Simulation summary

Task: estimate the r2SCAN+rVV10 result for the reaction H2O(g) → OH* + H* (dissociative adsorption; OH goes to the Sn atom and H to the Ge atom) at neighbouring atoms of two dimers in one row (bare Ge and bare Sn) on clean Ge(001) 2×1 (2.56 nm² cell).
Answer: length of the new O-Sn bond in the product 2.00 Å and length of the new H-Ge bond in the product 1.53 Å